First-principles data

WCrRu2N4 (P3m1) | SevenNet-l3i5 (machine-learned potential) (remark: not the ground state) | formation energy per atom: 0.0 eV atom⁻¹
In$_2$ScAlO$_6$ (P-6m2, #187) | DFT (PBEsol) | lowest ω$_{opt}$(Γ) (< 0 if imaginary): 81.55 cm^-1
TaSiCSn (Pmm2, #25), under biaxial strain of -2.4% in the (001) plane | DFT (PBEsol) | mean atomic volume: 16 Å^3/atom
Ge$_3$Si$_{11}$ (R3m, #160) | revTPSS | mean atomic volume: 21 Å^3/atom